Computed values

Task: estimate the PBEsol on HSE06 geometries result for silver replacing zinc paired with nitrogen replacing oxygen (Ag_Zn–N_O) in wurtzite ZnO [P6₃mc] (charge +1, spin 1/2, about Cs symmetry, nucleus: Zn with 4 O at 1.92 to 2.10 Å, 2.83 Å from the atom with the most spin, mean of 2 alike) (remark: this charge is never the stable one; the ground state is unsure; the isotropic part lacks core polarization).
Answer: isotropic part of the zinc-67 hyperfine coupling 14.3 MHz and ⁶⁷Zn anisotropic hyperfine constant b (A∥ = a + 2b) 2.54 MHz